Calculated properties

Compound	Space group	Theory	Permittivity at 633 nm (ε1)	Permittivity at 633 nm (ε2)
ZrTa4Nb	P-3m1	r2SCAN	-6.9	6.7